DFT results

* InAl3N4 (P3m1), -0.5% biaxial strain in the (0001) plane: HSE06@PBE calculated lowest direct band-gap energy E_dir 2.549 eV
* Sr2PbTiO6 (#123): HSEsol calculated lowest direct band-gap energy E_dir 2.313 eV
* ordered GeS0.5Te0.5 (#6), +4.5% shear strain between [001] and [010]: GGA-PBEsol energy relative to the unstrained structure 1.549 meV per atom, shearing stress 0.449 GPa
* calcite-type ScBO3, +1% biaxial strain in the (11-20) plane: GGA-PBE relative change in the (11-20) interplanar spacing -0.694 %